DFT results

Within r²SCAN, the Σ29 [001](520) STGB in FCC Cu is found to have a site-to-nucleus distance of the largest interstitial site of 1.99 Å. the antiphase boundary on (1 1 0) with displacement vector 1/2[1 -1 0] in L12 Al3Sc was studied in r²SCAN, where its site-to-nucleus distance of the largest interstitial site equals 2.05 Å. Within r²SCAN, the Σ51 (117)[1-10] symmetric tilt grain boundary in fluorite CoSi2 (remark: may include another fault beside the boundary; a lower structure may exist; may depend on the cell's size) is found to have a site-to-nucleus distance of the largest interstitial site of 2.41 Å. the asymmetric 38° (-1 0 -2)/(-3 0 -1) boundary in a C54-type TiSi2 bicrystal (with a the shortest axis and c the longest) was studied in r²SCAN, where its site-to-nucleus distance of the largest interstitial site equals 2.11 Å. Within r²SCAN, symmetric [1-100] tilt GB on the (11-21) plane in hcp Hf is found to have a site-to-nucleus distance of the largest interstitial site of 2.23 Å. Within r²SCAN, the (-201) twin boundary in monoclinic HfO2 is found to have a site-to-nucleus distance of the largest interstitial site of 2.25 Å. Within r²SCAN, the β-Sn (103)[010] symmetric tilt grain boundary (remark: r2SCAN puts another bulk phase lower; may depend on the cell's size) is found to have a site-to-nucleus distance of the largest interstitial site of 2.78 Å. the asymmetric Σ11 CSL [1-10] tilt boundary joining the (995) and (-3 -3 13) planes of two fcc rhodium grains was studied in r²SCAN (remark: a lower structure may exist; may depend on the cell's size), where its site-to-nucleus distance of the largest interstitial site equals 2.08 Å. Within r²SCAN, the (114)[1-10] symmetric tilt grain boundary in θ-CuAl2 is found to have a site-to-nucleus distance of the largest interstitial site of 2.12 Å. Σ3 [1-10] tilt ATGB in fcc Al with (77-5) and (-1 -1 11) terminating planes was studied in r²SCAN, where its site-to-nucleus distance of the largest interstitial site equals 2.13 Å. Within r²SCAN, the Σ55 (756)[11-2] symmetric tilt grain boundary in bcc W is found to have a site-to-nucleus distance of the largest interstitial site of 2.25 Å. the Σ77 (8-23)[11-2] symmetric tilt grain boundary in CsCl-type NiAl was studied in r²SCAN, where its site-to-nucleus distance of the largest interstitial site equals 2.08 Å.